First-principles data

Within rev-vdW-DF2, Al(CH<sub>3</sub>)Cl_ads → Al(CH<sub>3</sub>)_ads + Cl_ads on aluminum-terminated theta-phase CuAl<sub>2</sub>(001) is found to have an Al-Cl separation at the saddle point for the dissociating bond of 3.12 angstrom, a TS imaginary mode frequency with a frozen slab (absolute value) of 62 cm-1 and a ZPVE correction to the forward barrier height of -0.02 eV. Within r2SCAN+rVV10, a C atom (bonded to 3 H and C; C-C 1.52 Å; one of 2 alike) of intact adsorbed GaEt3 on Mo(110), with half a layer of O in threefold hollows (2×1) (coverage 0.89 per nm²) (remark: at best metastable, as a reacted form is lower) is found to have a minimum bond distance r<sub>min</sub>(C–H) of 1.09 angstrom, a maximum bond distance r<sub>max</sub>(C–H) of 1.11 angstrom and a vertical distance above the highest heavy atom of the adsorbate-free surface of 2.2 angstrom.